According to DFT-HSE06, a magnesium–silicon defect pair (Mg_Si–Si_N) in β-silicon nitride (No. 176) (charge 0, spin 1/2, on the N site with 3 Si at a mean 1.73 Å, about Cs symmetry, nucleus: N with 3 Si at 1.72 to 1.74 Å, 3.68 Å from the atom with the most spin, mean of 2 alike) has a ¹⁴N A-tensor eigenvalue of smallest magnitude of 7.99 MHz, a ¹⁴N principal hyperfine coupling constant (middle by magnitude) of 8.17 MHz, a principal ¹⁴N hyperfine coupling constant of largest magnitude of 11.3 MHz and a core-polarization contribution to the ¹⁴N isotropic hyperfine coupling constant of -0.71 MHz.

According to DFT-r2SCAN, rhenium substituting for tantalum (Re_Ta) in rock-salt tantalum carbide (No. 225) (remark: not checked against measurements) has a defect relaxation volume of -1.9 Å^3, a dE_f/dε for biaxial strain in the (001) plane, tension positive of 66 meV/% and a strain derivative of the defect formation energy under uniaxial tension along [100] of 28 meV/%.

At the DFT-HSE06 level, a niobium–nitrogen defect pair (Nb_Hf–N_i) in monoclinic hafnium oxide (charge -1, spin 1/2, about C1 symmetry, nucleus: N with 1 O at 1.43 Å, 1 Nb at 2.10 Å and 2 Hf at 2.12 to 2.18 Å, part of the defect, 2.1 Å from the atom with the most spin) (remark: this charge is never the stable one) shows a p-projected spin magnetization within the atom's PAW sphere of -0.002 electrons.

According to harmonic transition-state theory on RPBE//rev-vdW-DF2, the reaction CH2CCHC* → CH2CCC* + H* on Co/Si-terminated CoSi2(110) has a log10 k_fwd (s⁻¹) at 200 °C of 2.8, a log10 k_fwd (s⁻¹) at 300 °C of 4.7, a log10 k_fwd (s⁻¹) at 400 °C of 6.0 and a log₁₀(k_−1/s⁻¹), reverse step, per site with θ = 1 for each reacting adsorbate, T = 300 °C of 8.3.